DFT results

Formula, Symmetry, Case, Theory, Remark, Substitution energy [eV]
GaZnYO₄, "R3m, no. 160", "zinc-site aluminum, on 1 of 4 sublattice sites", MACE-MPA-0 (machine-learned potential), -, -3.05
Ta2TiC3, P-3m1, "N substituting for C (next to 3 Ta and 3 Ti), 1 in 12", MACE-MPA-0 (machine-learned potential), -, -1.24
SnSi₂Ge₃, "P2, no. 3", "silicon-site boron (site 1 of 3), on 1 of 8 sublattice sites", PW91, doubtful: it includes the strain energy of another functional's geometry, 1.00
Cu₂Ni, "Fm3̄m, no. 225", "nickel-site manganese, on 1 of 8 sublattice sites", AM05, doubtful: it includes the strain energy of another functional's geometry, 0.62